Computed values

PET-OMAD-S (machine-learned potential) predicts that orthorhombic ordered LaGe0.5Si0.5 in Amm2 has a bulk modulus of 67 GPa. HISS gives monoclinic Ba4Se8SiSn in Pm (on the lattice of Ba4SnSiS8) a computed smallest direct gap of 2.662 eV. PET-OMat-S (machine-learned potential) gives orthorhombic Al3Hf2Pt in Cmmm (on the lattice of Ti2PtAl3) a lowest optical phonon at the zone centre (negative if imaginary) of 114.0 cm⁻¹. GW (G0W0 from r2SCAN) predicts that orthorhombic ordered MgTe0.5Se0.5 in Pmc21 has a computed band gap of 3.7 eV. DFT (r2SCAN) gives orthorhombic CHf4N in Cmmm a density of states within about 0.2 eV of the Fermi level of 0.410 states/eV per atom, a Drude plasma energy (mean over directions) of 4.219 eV and a resistivity times mean free path, ρλ (mean over directions) of 14.60 10⁻¹⁶ Ω m². TASK predicts that monoclinic strontium metaphosphate in C2/m has a computed smallest direct gap of 7.031 eV. DD-RSH-CAM+SOC predicts that cubic Mg6O8Ti in Fm-3m has a computed smallest direct gap of 7.874 eV. DFT (PBEsol) gives RuAl2 in I4/mmm (+2.25% uniaxial strain along [001], other dimensions held) (remark: without LO-TO splitting) a highest zone-center phonon of 431 cm-1. DFT (PBEsol) gives Ca3NbN3 in Cmcm a hole mass (harmonic mean over directions) of 0.496 m_e, a shear modulus (Hill average) of 46.64 GPa, a Young's modulus (Hill average) of 118.4 GPa, a Poisson's ratio (Hill average) of 0.269 and a longitudinal speed of sound in a polycrystal of 6.373 km/s. DFT (r2SCAN) predicts that hexagonal InSbSn in P63mc (remark: doubtful) has a density of states within about 0.2 eV of the Fermi level of 0.374 states/eV per atom. r2SCAN+D3(BJ) gives rhombohedral beryllium sulfide in R-3m a volume of 16 Å³/atom. DFT (PBEsol) gives YSc3Al2N6 in P2/m a shear modulus (Hill average) of 148.3 GPa, a Young's modulus (Hill average) of 359.4 GPa, a Poisson's ratio (Hill average) of 0.212, a longitudinal speed of sound in a polycrystal of 9.393 km/s and a transverse speed of sound in a polycrystal of 5.681 km/s. DFT (PBEsol) gives tetragonal AsCaMg2N in P4/mmm a volume of 17 Å³/atom. DFT (r2SCAN) gives Pb4SSe2Te in P2/m (-0.8% biaxial strain in the (001) plane) a longest distance from S to its first shell of neighbours of 3.065 Å and a strain normal to the (001) plane of 0.834 %. hybrid DFT (HSE06) predicts that monoclinic HgPb3STe3 in Pm has a volume of 38 Å³/atom. DFT (PBEsol) predicts that full-Heusler AlFe2Ta in Fm-3m has a lowest optical phonon at the zone centre (negative if imaginary) of 215.5 cm⁻¹, a mean lattice thermal conductivity at 300 K of 30.63 W/(m K) and a mean lattice thermal conductivity at 300 K with a single isotope of each element of 30.95 W/(m K). DFT-LDA predicts that orthorhombic O6SeTe in Pnn2 (remark: doubtful: it includes the strain energy of another functional's geometry) has an energy of mixing from TeO3 and SeO3 in the Pnna structure of 5.014 meV/atom. PET-OMat-S (machine-learned potential) predicts that tetragonal Al2AuCaGa in I4mm has an elastic constant C44 of 42.06 GPa, a Poisson's ratio (Hill average) of 0.286, a longitudinal speed of sound in a polycrystal of 4.516 km/s, a transverse speed of sound in a polycrystal of 2.472 km/s and an elastic Debye temperature of 301.7 K. DFT (PBEsol) gives rhombohedral ordered Cs0.8Li0.2I in R-3m (remark: without LO-TO splitting) a highest zone-center phonon of 201 cm-1. r2SCAN+rVV10 predicts that monoclinic Ge2I6Sr in C2/m (remark: without LO-TO splitting) has a highest zone-center phonon of 164 cm-1. DFT (PBEsol) gives orthorhombic Cu2S3Si in Imm2 a lowest optical phonon at the zone centre (negative if imaginary) of 70.76 cm⁻¹, a mean lattice thermal conductivity at 300 K of 7.723 W/(m K) and a mean lattice thermal conductivity at 300 K with a single isotope of each element of 7.790 W/(m K). Experimentally, Cu2S3Si (high-temperature modification) has a thermal conductivity of 2.3 W/(m K) (sample with excess S). hybrid DFT (HSE06) gives RuAl5 in P-62m a computed band gap of 0.0 eV. DFT (r2SCAN) gives rhombohedral AlBN2 in R3m (at 1.5 GPa) a volume of 8 Å³/atom. DFT (r2SCAN) predicts that trigonal CNNb2Ta2 in P3m1 (-1% biaxial strain in the (11-20) plane) (remark: without LO-TO splitting) has a highest zone-center phonon of 658 cm-1. r2SCAN+D4 predicts that NaLiCdO2 in P3m1 (-1.5% biaxial strain in the (11-20) plane) has an energy relative to the unstrained cell of 2.309 meV/atom and a mean in-plane stress, positive in tension of -2.053 GPa. mBJ predicts that triclinic AlSScSe3Zn in P1 has a computed band gap of 2.7 eV. DFT (PBEsol) gives Al3In3P4As2 in P3m1 (remark: without LO-TO splitting) a highest zone-center phonon of 440 cm-1. r2SCAN+D3(BJ) predicts that monoclinic H4La4S2SeTe in C2/m has an electron effective mass of 0.42 m_e. hybrid DFT (HSE06) predicts that tetragonal CSiTi2 in P4/mmm (+0.5% uniaxial strain along [100]) has a volume of 13 Å³/atom. DFT-LDA gives cubic Pt3Ru in Pm-3m (remark: without LO-TO splitting) a highest zone-center phonon of 205 cm-1. DFT (PBEsol) predicts that hexagonal CScSnZr in P-6m2 has a bulk modulus of 119 GPa. DFT (PBEsol) gives hexagonal MnPd5 in P-62m (+4.5% shear strain between [1-100] and [11-20]) (remark: not the ground state) a density of states within about 0.2 eV of the Fermi level of 1.276 states/eV per atom, a spin polarisation near the Fermi level of 19.91 %, a largest spin moment on one atom of 3.930 μB, an energy relative to the unstrained cell of 4.220 meV/atom and a shear stress of 2.160 GPa.